Sc2Cu4Be3 (space group #69) was studied in r2SCAN, where its scandium 3d occupation number per atom equals 1.9, its centroid of the occupied Sc 3d PDOS (EF = 0) equals -1.95 eV, its copper 3d occupation number per atom equals 9.7 and its centroid of the occupied Cu 3d PDOS (EF = 0) equals -3.40 eV.
LaSiBO5 (space group P31) was studied in r2SCAN, where its E_hull equals 0.0 meV/atom, its cohesive energy Ec equals 6.87 eV/atom and its calculated density equals 4.64 g/cm³.